{"formula": "monoclinic Zr₆CN₅", "sg": "C2/m, monoclinic", "xc": "PET-OMAD-S (machine-learned potential)", "arithmetic mean of the Voigt and Reuss shear moduli [GPa]": 138.3, "modulus of elasticity (Hill average) [GPa]": 346.7, "isotropic Poisson ratio (VRH)": 0.253}
{"formula": "NiPt", "sg": "P3m1", "case": "(11-20) surface, 6.7 Å film", "xc": "DFT (LDA)", "WF [eV]": 5.01}